Simulation summary

At the r2SCAN meta-GGA level, Pd6Bi2Te (space group Immm) shows a N(E_F) including spin-orbit coupling of 0.43 per eV per atom.

According to r2SCAN meta-GGA, Ca2CuAu4Ga3 (space group P-4m2) has a CIE L* of 86, a colour parameter a* of -1, a b* of 5 and a chroma C* of 5.

At the r2SCAN meta-GGA level, Ag3Au2Ga3 (space group Cmcm) shows a CIE L* of 89, a colour parameter a* of 0.00, a b* of 4 and a chroma C* of 4.

At the r2SCAN meta-GGA level, Hf2ZrAlN (space group Cmcm) shows a CIE L* of 75, a colour parameter a* of 0.00, a b* of 2 and a chroma C* of 2.

At the r2SCAN meta-GGA level, Ni2AuZn (space group P4/mmm) shows an atomic volume of 12.8 Å^3/atom.

At the r2SCAN meta-GGA level, LiYbW2O8 (space group P2/c) shows a heat of formation of -2.65 eV per atom.

According to r2SCAN meta-GGA, CaY3Pd12 (space group P4/mmm) has a DOS at the Fermi level of 0.49 per eV per atom.

According to r2SCAN+U, CuNiRhO4 (space group Imma) has a resistivity × MFP, worst axis of 49.2 ×10⁻¹⁶ Ω m² and a spin polarisation of the current of 100 %.

At the r2SCAN+rVV10 shifted to the HSE06 gap level, yttrium thiophosphate (space group P21/c) shows a refractive index (589 nm, nearly ⊥ bc plane) of 2.30, a refractive index for 589 nm light polarised parallel to the b-axis of 2.38 and a 589 nm refractive index for polarization 6° off the c-axis of 2.46.

According to r2SCAN+rVV10, rhenium(V) bromide (space group P-1) has a DOS at the Fermi level of 0.49 per eV per atom.

According to r2SCAN meta-GGA, TbFe2Si2 (space group I4/mmm) has an imaginary part of the interband dielectric function at 0.5 eV of 41, an imaginary part of the interband dielectric function at 0.75 eV of 32, an imaginary part of the interband dielectric function at 1 eV of 26, an imaginary part of the interband dielectric function at 1.25 eV of 23, an imaginary part of the interband dielectric function at 1.5 eV of 20 and an imaginary part of the interband dielectric function at 2 eV of 15.

According to r2SCAN meta-GGA, Ir2PtGe4 (space group C2/m) (remark: metallic, and in good metals electrons carry most of the heat) has a K/G of 2.19, a v_l of 4.37 km s⁻¹, a transverse acoustic velocity of 2.33 km s⁻¹, a mean sound velocity v_m of 2.60 km s⁻¹, a characteristic Debye temperature Θ of 296 K and a lower limit of lattice thermal conductivity of 0.73 W/(m·K).

According to r2SCAN+U, brown phase BaNd2CuO5 has an avg. spin mag. moment per Cu (own + induced) of 1 μ_B.

According to r2SCAN+rVV10, SrPt3Bi3 (space group P63/m) has an atomic volume of 25.3 Å^3/atom.

According to r2SCAN shifted to the HSE06 gap, BaLaGa3O7 (space group Cmm2) has a refractive index at 589 nm for light polarized along a of 1.85, a refractive index for 589 nm light polarised parallel to the b-axis of 1.82 and an index of refraction along c at a wavelength of 589 nm of 1.85.

According to r2SCAN meta-GGA, La2YCu6 (space group P6/mmm) has a CIE L* of 83, a colour parameter a* of 13, a b* of 19 and a chroma C* of 22.